DFT results

Task: estimate the LDA result for CuCoAl2 (Fm-3m).
Answer: density of states within about 0.2 eV of the Fermi level 0.495 states/eV per atom and mean Fermi velocity 5.677 10⁵ m/s

Q: What does SevenNet-l3i5 (machine-learned potential) give for CoRuSi4 (P4/mmm) (remark: doubtful: it relaxed to a cell whose proportions differ from the given one's by over 8%)?
A: The volume is 14 Å³/atom.

Q: What does PBE+D3(BJ) give for aluminum selenide (P-3m1) (+1.6% uniaxial strain parallel to [1-100]) (remark: doubtful: the gap is so narrow that the bands may be inverted)?
A: The electron effective mass is 0.26 m_e.

Task: estimate the GGA-PBE result for Zn2CdMgS4 (P3m1).
Answer: bulk modulus 61 GPa

Task: estimate the HSE06 result for 1T-CrTe2 (P-3m1).
Answer: calculated band gap 0.0 eV

Task: estimate the SCAN result for Ga2CoFe (P4/mmm) (cell parameters taken from FePtGa2).
Answer: magnetic moment 0.8 μB/atom

Q: What does GGA-PBE give for Ti2ZrN2O (I4mm) (ε_biax = +0.5% in the (100) plane)?
A: The density of states within about 0.2 eV of the Fermi level is 0.527 states/eV per atom.

Task: estimate the PET-OMat-S+D3(BJ) (machine-learned potential) result for Sc4Y3N7 (C2/m) (ε_biax = -2.4% in the (001) plane).
Answer: energy relative to the unstrained cell 19.65 meV/atom and mean in-plane stress, positive in tension -10.91 GPa

Q: What does r2SCAN+rVV10 give for Sn5MgO6 (P4mm) (ε_biax = +0.75% in the (001) plane)?
A: The hole mass (harmonic mean over directions) is 1.266 m_e.

Task: estimate the PET-OMat-S (machine-learned potential) result for Al2Ga2InSb5 (R3m).
Answer: shear modulus (Hill average) 24.77 GPa, Young's modulus (Hill average) 62.23 GPa, elastic constant C11 79.13 GPa, elastic constant C12 26.01 GPa, elastic constant C13 21.06 GPa and elastic constant C33 88.59 GPa

Task: estimate the revPBE result for TiV2NbO8 (Cmmm).
Answer: density of states within about 0.4 eV of the Fermi level 0.427 states/eV per atom, spin polarisation near the Fermi level 91.69 % and largest spin moment on one atom 1.304 μB

Task: estimate the PBE+D3(BJ) result for Pt2Ta2SSe7 (Pm) (ε_biax = +0.75% in the (001) plane).
Answer: longest distance from Pt to its first shell of neighbours 3.052 Å and strain normal to the (001) plane -0.784 %